diffusion of the pair of substitutional Cu and a vacancy on Ni sites along the Σ5 (210)[001] symmetric tilt grain boundary in CsCl-type NiAl by DFT (PBEsol) (remark: not checked against measurements) => segregation energy from the same defect in bulk NiAl (negative if bound) -0.32 eV